Calculated properties

CuPd2La2 [Immm]
functional: PET-OMat-S (machine-learned potential)
frequency of the lowest Γ-point optical mode (negative values denote imaginary frequencies): 73.45 cm^-1

PdPt4Fe5 [P4/mmm]
functional: PET-OMat-S (machine-learned potential)
frequency of the lowest Γ-point optical mode (negative values denote imaginary frequencies): 55.75 cm^-1